Calculations on Cd3Be2S3Te2 in I-4m2 with PET-OMAD-S (machine-learned potential) yield an energy of formation of -0.5 eV per atom.

With hybrid DFT (HSE06), we obtain for Au2Hg2La in I4/mmm an energy of formation of -0.5 eV per atom.

Calculations on SrLaGaO4 (strontium lanthanum gallate) in I4mm with DFT (r2SCAN) yield an energy of formation of -3.0 eV per atom.

Calculations on FeHfPd6 in P4/mmm with hybrid DFT (HSE06) (remark: not the ground state; doubtful: it includes the strain energy of another functional's geometry) yield an energy of formation of -0.7 eV per atom.

With SOGGA, we obtain for AgBa4O8Zr in Cmmm (remark: doubtful: it includes the strain energy of another functional's geometry) an energy of formation of -2.4 eV per atom.

Calculations on BeCd3Se2Te2 in Pmm2 with DFT-PBEsol yield an energy of formation of -0.4 eV per atom.

With hybrid DFT (HSE06), we obtain for GaLiNbRh in F-43m an energy of formation of -0.7 eV per atom.

Calculations on In8Al2As8BiSb in Pm with DFT (r2SCAN) yield an energy of formation of -0.3 eV per atom.

Calculations on Al5Co2Cu2Rh in C2/m with DFT-PBEsol yield an energy of formation of -0.4 eV per atom.

Calculations on ordered ReTiS1.5Te2.5 in P3m1 with DFT (r2SCAN) (remark: doubtful: it includes the strain energy of another functional's geometry) yield an energy of formation of -0.4 eV per atom.

Calculations on AsRbS3 in Immm with mBEEF (remark: doubtful: it includes the strain energy of another functional's geometry) yield an energy of formation of -0.6 eV per atom.

With DFT (r2SCAN), we obtain for Al2Ir2MnPdTi2 in P-4m2 an energy of formation of -0.9 eV per atom.

Calculations on MgSn2ZnTe4 in Pmm2 with AM05 yield an energy of formation of -0.2 eV per atom.

With DFT (r2SCAN), we obtain for Cu2MnTiS4 in Fmm2 an energy of formation of -1.0 eV per atom.

Calculations on ordered PbTe0.5S0.5 in P4/mmm with DFT (r2SCAN) yield an energy of formation of -0.5 eV per atom.

Calculations on KLaO6Sn2 in I-42m with DFT-PBEsol yield an energy of formation of -2.2 eV per atom.